Simulation summary

gallium monoarsenide, (110) film, thickness t ≈ 10 Å by rev-vdW-DF2 => E_vac − E_CBM 4.32 eV
hcp yttrium(11-20) surface in P63/mmc, 3.6 Å thin film by PET-OMat-S (machine-learned potential) => specific surface energy 1.06 J/m2